DFT results

* lone nickel adatom on otherwise adsorbate-free β-Mo2N(001): transition-state theory on r2SCAN+rVV10 with rev-vdW-DF2's prefactor (remark: this method missed its lab check on barriers; the slab's magnetism may be an artefact) single-path hopping rate in the second most favourable direction at 25 °C 1.3e-05 s⁻¹, single-path hopping rate in the second most favourable direction at 100 °C 0.037 s⁻¹, single-path hopping rate in the second most favourable direction at 250 °C 300 s⁻¹, single-path hopping rate in the second most favourable direction at 400 °C 45000 s⁻¹
* Fe monomer on W(211): transition-state theory on PBEsol (remark: the same calculation in r2SCAN+rVV10 missed its lab check on barriers) single-path hopping rate in the second most favourable direction at 25 °C 5.7e-17 s⁻¹, single-path hopping rate in the second most favourable direction at 100 °C 3.4e-11 s⁻¹, single-path hopping rate in the second most favourable direction at 250 °C 0.00013 s⁻¹, single-path hopping rate in the second most favourable direction at 400 °C 0.59 s⁻¹
* Au/InP(110) (single adatom, bare surface): transition-state theory on HSE06//r2SCAN+rVV10 with r2SCAN+rVV10's prefactor (remark: the same calculation in r2SCAN+rVV10 missed its lab check on barriers) single-path hopping rate in the second most favourable direction at 25 °C 0.078 s⁻¹, single-path hopping rate in the second most favourable direction at 100 °C 38 s⁻¹, single-path hopping rate in the second most favourable direction at 250 °C 45000 s⁻¹, single-path hopping rate in the second most favourable direction at 400 °C 2.2e+06 s⁻¹
* adsorbed Al monomer on Cu(110) stretched biaxially by 1.5%: transition-state theory on RPBE with r2SCAN+rVV10's prefactor (remark: not checked against measurements) single-path hopping rate in the second most favourable direction at 25 °C 0.00024 s⁻¹, single-path hopping rate in the second most favourable direction at 100 °C 0.47 s⁻¹, single-path hopping rate in the second most favourable direction at 250 °C 2700 s⁻¹, single-path hopping rate in the second most favourable direction at 400 °C 320000 s⁻¹
* Cl monomer on Al(110): transition-state theory on PBEsol with r2SCAN+rVV10's prefactor (remark: the same calculation in r2SCAN+rVV10 missed its lab check on barriers) single-path hopping rate in the second most favourable direction at 25 °C 4e+07 s⁻¹, single-path hopping rate in the second most favourable direction at 100 °C 3.2e+08 s⁻¹, single-path hopping rate in the second most favourable direction at 250 °C 3.5e+09 s⁻¹, single-path hopping rate in the second most favourable direction at 400 °C 1.3e+10 s⁻¹
* Bi/GaN(10-10) (single adatom, bare surface): transition-state theory on r2SCAN+rVV10 (remark: this method missed its lab check on barriers; the search for paths was incomplete; a saddle lies slightly off the traced path; assumes that the spin changes freely along the path) single-path hopping rate in the second most favourable direction at 25 °C 5.4e-11 s⁻¹, single-path hopping rate in the second most favourable direction at 100 °C 2.6e-06 s⁻¹, single-path hopping rate in the second most favourable direction at 250 °C 0.56 s⁻¹, single-path hopping rate in the second most favourable direction at 400 °C 510 s⁻¹
* single Ge adatom on Ge(100)-(2×1), with one H on each dimer atom: transition-state theory on HSE06//r2SCAN+rVV10 (remark: the same calculation in r2SCAN+rVV10 missed its lab check on barriers; the prefactor is assumed, and may be tenfold off) single-path hopping rate in the second most favourable direction at 25 °C 8.2e-13 s⁻¹, single-path hopping rate in the second most favourable direction at 100 °C 1e-07 s⁻¹, single-path hopping rate in the second most favourable direction at 250 °C 0.072 s⁻¹, single-path hopping rate in the second most favourable direction at 400 °C 130 s⁻¹
* Mn monomer on Ag(110): transition-state theory on r2SCAN+rVV10 (remark: this method missed its lab check on barriers) single-path hopping rate in the second most favourable direction at 25 °C 0.00017 s⁻¹, single-path hopping rate in the second most favourable direction at 100 °C 0.32 s⁻¹, single-path hopping rate in the second most favourable direction at 250 °C 1600 s⁻¹, single-path hopping rate in the second most favourable direction at 400 °C 190000 s⁻¹
* a single Mg adatom on Mo(211): transition-state theory on RPBE with r2SCAN+rVV10's prefactor (remark: the same calculation in r2SCAN+rVV10 missed its lab check on barriers) single-path hopping rate in the second most favourable direction at 25 °C 3.4e-05 s⁻¹, single-path hopping rate in the second most favourable direction at 100 °C 0.11 s⁻¹, single-path hopping rate in the second most favourable direction at 250 °C 1000 s⁻¹, single-path hopping rate in the second most favourable direction at 400 °C 170000 s⁻¹
* single gold atom supported on bare m-ZrO2(-111): transition-state theory on HSE06//r2SCAN+rVV10 with r2SCAN+rVV10's prefactor (remark: the same calculation in r2SCAN+rVV10 missed its lab check on barriers) single-path hopping rate in the second most favourable direction at 25 °C 8.5e+06 s⁻¹, single-path hopping rate in the second most favourable direction at 100 °C 1.1e+08 s⁻¹, single-path hopping rate in the second most favourable direction at 250 °C 1.9e+09 s⁻¹, single-path hopping rate in the second most favourable direction at 400 °C 9.3e+09 s⁻¹